DFT results

Crystal & Symmetry & Theory & Remark & Result \\
\hline
Zn$_2$Au$_2$LaMg & P$\bar{3}$m1, #164 & SevenNet-0 (machine-learned potential) & - & bulk modulus B$_{0}$ 70 GPa \\
TiNb$_{2}$CN$_{2}$ & I4/mmm & PET-MAD-S 1.6 (machine-learned potential) & without LO-TO splitting & ω$_{max}$(Γ) 690 cm-1 \\